Calculated properties

Within PW91, C6Si5Sn (P3m1, No. 156) (pressurized to 4.5 GPa) is found to have an electron band mass of 0.42 m_e.
InO6Sc3 (R-3, No. 148) was studied in GGA-PBE, where its electron band mass equals 0.55 m_e.
Within rVV10, O6Pb2ScTa (Pmm2, No. 25) is found to have an electron band mass of 0.33 m_e.
Within GGA-PBE, WMoO6 (P21) (-2% biaxial strain in the (001) plane) is found to have an electron band mass of 0.68 m_e.
Within TPSS, cubic SrSnO3 (Pm-3m) (-1% uniaxial strain along [111]) is found to have an electron band mass of 0.20 m_e.
Within RPBE, cristobalite-type BO4P (-1.5% strain along [110], no Poisson relaxation) is found to have an electron band mass of 0.59 m_e.
Within PBE+D4, AlGaIn6N8 (P3m1, No. 156) (-4.5% strain along [0001], no Poisson relaxation) is found to have an electron band mass of 0.08 m_e.
Within TPSS, Sr2ScNbO6 (P4/mmm) (remark: doubtful) is found to have an electron band mass of 0.41 m_e.
Within GGA-PBE, AlInO3 (R3c, No. 161) ((10-10) plane strained biaxially by -0.5%) is found to have an electron band mass of 0.28 m_e.
Be2Cd2Se3Te (P3m1, No. 156) was studied in PBE+D3(BJ), where its electron band mass equals 0.14 m_e.
Mg2H2GeO5 (Imm2) was studied in GGA-PBEsol, where its electron band mass equals 0.44 m_e.
Within SCAN, LiHTaNbO6 (R3) (remark: doubtful) is found to have an electron band mass of 1.81 m_e.
Within PBE+D3, ordered ZnS0.5Se0.5 (P3m1, No. 156) ((0001) plane strained biaxially by -4.5%) is found to have an electron band mass of 0.14 m_e.
HfN8Si5 (R-3m, No. 166) was studied in GFN1-xTB (tight binding) (remark: doubtful), where its electron band mass equals 2.84 m_e.
AlN (P-6m2, No. 187) was studied in rev-vdW-DF2, where its electron band mass equals 0.21 m_e.
Within GGA-PBE, HfO8TiZr2 (Pm, No. 6) is found to have an electron band mass of 1.26 m_e.